Simulation summary

crystal & system & method & remark & result \\
\hline
an S vacancy near the interface of amorphous HfO2 on monolayer MoS2 & 1.5 Å into the monolayer MoS2 from interface 1, at a site bonded to 3 Mo & HSE06+D3(BJ) & one site in one model; a nearby site is lower; a lower state of another sort isn't counted; a broken-symmetry spin state; this method missed its lab check & E(0/-1) − E_v, 1L-MoS₂ 1.43 eV; ε(0/-1) below the CBM of monolayer MoS₂ 0.69 eV; (0/-1) charge transition level above the VBM of amorphous HfO₂ 2.25 eV; E_c − E(0/-1), amorphous HfO₂ 3.30 eV; E(-1/-2) − E_v, 1L-MoS₂ 1.99 eV; ε(-1/-2) below the CBM of monolayer MoS₂ 0.13 eV \\
oxygen interstitial (O_i) in the vicinity of the monolayer MoS₂/a-SiO₂ interface & 7.8 Å inward from interface 2 in amorphous SiO₂, bonded to 1 O + 1 Si at q = 0 and to 2 Si at q = -2 & r2SCAN+rVV10 & one site in one model; the same calculation in HSE06 missed its lab check & E(0/-2) − E_v, 1L-MoS₂ 0.70 eV \\
O vacancy with 2 N in place of 2 O beside it near the interface of amorphous Al2O3 on monolayer MoS2 & 1.5 Å into the a-Al₂O₃ from interface 1 & TASK & one site in one model; a metastable level in HSE06; includes a wider rearrangement of the stack; its depth differs with its charge; the same calculation in HSE06 missed its lab check & E(+3/+2) − E_v, 1L-MoS₂ 0.42 eV \\